DFT results

Nd4ON3 (Pm-3m) | a learned potential, quasi-harmonic to first order, on a structure that the potential relaxed and DFT didn't | direction-averaged linear CTE at 300 K (MLIP): 8.3 ×10⁻⁶ K⁻¹ | average coefficient of linear thermal expansion between 300 and 1000 K from a machine-learned interatomic potential: 9.1 ×10⁻⁶ K⁻¹ | average Grüneisen parameter at 300 K from a machine-learning potential: 1.65 | thermal pressure coefficient αK_T at 300 K (MLIP): 3.73 MPa/K | α_a(300 K) from a machine-learned interatomic potential: 8.3 ×10⁻⁶ K⁻¹ | α_b (300 K, MLIP): 8.3 ×10⁻⁶ K⁻¹
ScZr3Nb2Sn3 (P63/mcm) | a learned potential, quasi-harmonic to first order, on a structure that the potential relaxed and DFT didn't | direction-averaged linear CTE at 300 K (MLIP): 9.9 ×10⁻⁶ K⁻¹ | average coefficient of linear thermal expansion between 300 and 1000 K from a machine-learned interatomic potential: 10.2 ×10⁻⁶ K⁻¹ | average Grüneisen parameter at 300 K from a machine-learning potential: 1.86 | thermal pressure coefficient αK_T at 300 K (MLIP): 3.55 MPa/K | α_a(300 K) from a machine-learned interatomic potential: 8.8 ×10⁻⁶ K⁻¹ | α_b (300 K, MLIP): 8.8 ×10⁻⁶ K⁻¹
SrPd5P3 (Cmcm, No. 63) | a learned potential, quasi-harmonic to first order, on a structure that the potential relaxed and DFT didn't | direction-averaged linear CTE at 300 K (MLIP): 12.1 ×10⁻⁶ K⁻¹ | average coefficient of linear thermal expansion between 300 and 1000 K from a machine-learned interatomic potential: 12.7 ×10⁻⁶ K⁻¹ | average Grüneisen parameter at 300 K from a machine-learning potential: 2.15 | thermal pressure coefficient αK_T at 300 K (MLIP): 4.97 MPa/K | α_a(300 K) from a machine-learned interatomic potential: 17.1 ×10⁻⁶ K⁻¹ | α_b (300 K, MLIP): 11.9 ×10⁻⁶ K⁻¹
eta-Hf3N2 (R-3m) | PET-OMAD, quasi-harmonic to first order (on a structure that the potential relaxed and DFT didn't) | direction-averaged linear CTE at 300 K (MLIP): 6.6 ×10⁻⁶ K⁻¹ | average coefficient of linear thermal expansion between 300 and 1000 K from a machine-learned interatomic potential: 7.5 ×10⁻⁶ K⁻¹ | average Grüneisen parameter at 300 K from a machine-learning potential: 1.56 | α_a(300 K) from a machine-learned interatomic potential: 5.6 ×10⁻⁶ K⁻¹ | α_b (300 K, MLIP): 5.6 ×10⁻⁶ K⁻¹ | MLIP-predicted c-axis CTE at 300 K: 8.8 ×10⁻⁶ K⁻¹
VCoB3 (Cmcm) | a learned potential, quasi-harmonic to first order, on a structure that the potential relaxed and DFT didn't | direction-averaged linear CTE at 300 K (MLIP): 6.1 ×10⁻⁶ K⁻¹ | average coefficient of linear thermal expansion between 300 and 1000 K from a machine-learned interatomic potential: 8.1 ×10⁻⁶ K⁻¹ | average Grüneisen parameter at 300 K from a machine-learning potential: 1.51 | thermal pressure coefficient αK_T at 300 K (MLIP): 5.12 MPa/K | α_a(300 K) from a machine-learned interatomic potential: 7.6 ×10⁻⁶ K⁻¹ | α_b (300 K, MLIP): 6.1 ×10⁻⁶ K⁻¹
PrNi2As2 (I4/mmm, No. 139) | a learned potential, quasi-harmonic to first order, on a structure that the potential relaxed and DFT didn't | direction-averaged linear CTE at 300 K (MLIP): 14.7 ×10⁻⁶ K⁻¹ | average coefficient of linear thermal expansion between 300 and 1000 K from a machine-learned interatomic potential: 15.3 ×10⁻⁶ K⁻¹ | average Grüneisen parameter at 300 K from a machine-learning potential: 2.22 | thermal pressure coefficient αK_T at 300 K (MLIP): 5.31 MPa/K | α_a(300 K) from a machine-learned interatomic potential: 16.4 ×10⁻⁶ K⁻¹ | α_b (300 K, MLIP): 16.4 ×10⁻⁶ K⁻¹
Sr2Pd3Ge4 (Cmcm, No. 63) | a learned potential, quasi-harmonic to first order, on a structure that the potential relaxed and DFT didn't | direction-averaged linear CTE at 300 K (MLIP): 14.2 ×10⁻⁶ K⁻¹ | average Grüneisen parameter at 300 K from a machine-learning potential: 1.81 | thermal pressure coefficient αK_T at 300 K (MLIP): 3.57 MPa/K | α_a(300 K) from a machine-learned interatomic potential: 22.5 ×10⁻⁶ K⁻¹ | α_b (300 K, MLIP): -2.4 ×10⁻⁶ K⁻¹ | MLIP-predicted c-axis CTE at 300 K: 22.6 ×10⁻⁶ K⁻¹
Ir5Zn2SiB2 (P4/mbm, No. 127) | a learned potential, quasi-harmonic to first order, on a structure that the potential relaxed and DFT didn't | direction-averaged linear CTE at 300 K (MLIP): 8.0 ×10⁻⁶ K⁻¹ | average coefficient of linear thermal expansion between 300 and 1000 K from a machine-learned interatomic potential: 8.7 ×10⁻⁶ K⁻¹ | average Grüneisen parameter at 300 K from a machine-learning potential: 2.23 | thermal pressure coefficient αK_T at 300 K (MLIP): 6.53 MPa/K | α_a(300 K) from a machine-learned interatomic potential: 7.9 ×10⁻⁶ K⁻¹ | α_b (300 K, MLIP): 7.9 ×10⁻⁶ K⁻¹